Simulation summary

Compound, Space group, Method, V/N [Å^3/atom]
WMo2Se4S2, "Amm2, No. 38", r2SCAN meta-GGA, 23.2
LaThPt2Si2, "P-6m2, No. 187", GGA-PBEsol, 21.3
LaThTaO6, "P321, No. 150", r2SCAN meta-GGA, 14.8
KBiTi2O6, I4mm, r2SCAN meta-GGA, 13.0